Calculated properties

Crystal, Symmetry, Case, Functional, Result
tetragonal AlCuNiCo, I-4m2, -, DFT (PBEsol), lattice parameter a 3.600 Å; cell parameter along the c axis 6.918 Å; crystallographic density D_x 7.710 g/cm³; avg. NN distance r_NN 2.496 Å
GeSi2N4, P21/m, +1% biaxial strain in the (100) plane, DFT (PBE), longest N–X distance (X = first-shell neighbor) 1.866 Å; (100) out-of-plane strain -0.730 %